Calculations on a single Ru adatom at a close-packed step of Cu(100) with transition-state theory on RPBE with r2SCAN+rVV10's prefactor (remark: the same calculation in r2SCAN+rVV10 missed its lab check on barriers; the adatom is metastable, as it's lower once it enters or rearranges the surface) yield a step-edge diffusion hop rate per path along the lower side of the step at 25 °C of 650000 s⁻¹, a step-edge diffusion hop rate per path along the lower side of the step at 100 °C of 1.4e+07 s⁻¹, a step-edge diffusion hop rate per path along the lower side of the step at 250 °C of 4.9e+08 s⁻¹ and a step-edge diffusion hop rate per path along the lower side of the step at 400 °C of 3.5e+09 s⁻¹.
With RPBE//rev-vdW-DF2, we obtain for the dissociation of BH2N(C(CH3)(NCH3))(CH3)* into BHN(C(CH3)(NCH3))(CH3)* and H* on Rh(111) (remark: the top lies below the separated reactants or products) a reaction barrier measured from the adsorbed reactant of -0.09 eV and an E_TS relative to the gas-phase reactant of -1.04 eV.
With r2SCAN+rVV10, we obtain for a surface Al atom (bonded to 6 Ru and 4 Al, and to Ta of the adsorbate; level with the adsorbate-free surface's top heavy atom) beside intact adsorbed TaF5 on clean RuAl(110) surface (θ = 1.00 nm⁻²) a shortest Al-Ru bond distance of 2.55 Å, a longest Al–Ru bond length of 2.58 Å, a shortest Al–Al bond of 2.90 Å, a maximum bond distance r_max(Al–Al) of 2.99 Å and an Al–Ta bond length to the adsorbate of 3.16 Å.
With r2SCAN+rVV10, we obtain for Bernal-stacked bilayer BN in the parallel Ab Bc configuration (under +4% biaxial strain, stacking listed bottom to top, anions in uppercase) (remark: not checked against measurements) a theoretical band gap E_g of 4.85 eV.
Calculations on gaseous Y(OH)2 (name: dihydroxoyttrium) with ωB97X-D3(BJ) yield a zero-point energy of 0.673 eV, a lowest harmonic wavenumber ν̃_min of 117 1/cm and a highest harmonic vibrational frequency of 4004 1/cm.
Calculations on oxygen-deficient B-doped rutile TiO2 (2 Ti-site B and 1 O vacancy in 16 f.u.) (lowest-energy config. found, stress σ = 0, s.g. P1) with DFT-PBEsol (remark: not checked against measurements) yield a minimum Γ-point optical phonon wavenumber (47-atom cell, without LO/TO splitting) of 80 1/cm and a maximum optical phonon frequency at Γ (47-atom cell, LO–TO splitting neglected) of 1180 1/cm.
Calculations on one H2O molecule in hydrogenated amorphous SiC with 42 atomic percent hydrogen (simulated as Si40C44H60) (at one cell's bottleneck, in a ring of 9 Si and 9 C atoms, centred 1.53 Å from the nearest atom of the undisturbed glass, closest contact H to H 1.79 Å, at the transition state) with r2SCAN+rVV10 (remark: the glass is a bond-switching model) yield a net Bader charge on the molecule of -0.04 e, a maximum bond length in the molecule of 0.976 Å, a largest atomic displacement u_max (glass atoms only) of 0.80 Å and a glass-network distortion energy ΔE_dist of 0.71 eV.
Calculations on the reaction Al(CH3)* + 2 F* → Al vacancy + AlF2(CH3)(g) at a top Al atom (originally bonded to 2 O and 2 F) on a-Al2O3 surface, F surface density 7.2 nm⁻² (cell area 1.11 nm²) with r2SCAN+rVV10 (remark: not checked against measurements; one patch of a glass that a learned potential made; the surface is metastable, as it has a lower form) yield a desorption energy of the etching product of 3.18 eV.
Calculations on the reaction OH(surface) + 1/2 Cl2(g) → Cl(surface) + 1/2 O2(g) + 1/2 H2(g) on rearranged hydroxylated hexagonal La2O3(0001) surface with OH groups, after substitution of Cl for 5.0 OH per nm² (cell area 1.20 nm²) with rev-vdW-DF2//r2SCAN+rVV10 (remark: not checked against measurements; a rebuilt layer, which a real surface needn't reach) yield a ΔE_r averaged over coverage from 0 to this value of 0.67 eV.
Calculations on an O atom (bonded to C and Si, and to Hf of the surface) of intact adsorbed SiMe3(OEt) on amorphous HfO2 with 6.7 OH groups/nm² (θ = 0.84 nm⁻²) with r2SCAN+rVV10 (remark: one small patch, and a learned potential made the glass) yield an O-C bond distance of 1.45 Å, an O-Si bond distance of 1.70 Å, an adsorbate–surface O–Hf bond length of 2.42 Å and a vertical position with respect to the top non-H surface atom prior to adsorption of -1.2 Å.
Calculations on gaseous RhCp(C2H4) (name: (cyclopentadienyl)(ethylene)rhodium) with ωB97M-V without VV10//ωB97X-D3(BJ) yield a permanent dipole moment of 0.91 D.
Calculations on an In atom (bonded to 5 O; 2.79 Å from the defect) at interstitial H (charge -1; as H on metal; nearest metals In at 1.8 Å, In at 2.8 Å, Ga at 3.0 Å, Zn at 3.2 Å and In at 3.3 Å) in amorphous InGaZnO4 of low density (5.24 g/cm³) with DFT-r2SCAN (remark: not checked against measurements; a learned potential made the glass; usually not the lowest form at this charge; includes a lasting rearrangement of the glass; without the cell's charged background, about 0.2 eV higher per unit of positive charge; with the core hole its sign may differ) yield a ΔE_B(In 1s, initial state) with respect to the pristine-film In average of 0.00 eV and a defect-induced initial-state shift in the In 1s binding energy of the same atom of -0.10 eV.
With ωB97X-D3(BJ), we obtain for gaseous GaMe2(CH2Ph)⁻ (doublet, anion of: (benzyl)dimethylgallium) a zero-point energy of 5.125 eV.
With LAK on r2SCAN geometries, we obtain for a Ga atom (neighbours O at 1.85, 1.86 and 1.86 Å; H at 1.53 Å; nearest metal Ga at 2.94 Å; 1.53 Å from the defect) at interstitial H (charge -1; as H on metal; nearest metals Ga at 1.5 Å, Ga at 2.1 Å, In at 2.8 Å, Ga at 2.8 Å and In at 2.9 Å) in non-crystalline In-Ga oxide of metal composition In:Ga = 1:2 (remark: such values missed their lab check; a learned potential made the glass; usually not the lowest form at this charge) a C_Q(⁷¹Ga) of -16.5 MHz and an electric-field-gradient (EFG) asymmetry η of 0.51.
Calculations on Ta-site W in amorphous Ta4N (average over sites) with RPBE on r2SCAN geometries (remark: not checked against measurements; a learned potential made the glass) yield an E_sub with μ_W and μ_Ta set to the bulk elements of 0.49 eV.
Calculations on free-standing 2H-WSe2 monolayer with Pt at the Se site with rev-vdW-DF2 (remark: a lower bound, as the guest's own compounds aren't counted; not checked against measurements) yield a formation energy of the neutral defect, W-rich, relative to face-centred cubic Pt of 1.89 eV and a formation energy of the neutral defect, Se-rich, relative to face-centred cubic Pt of 2.63 eV.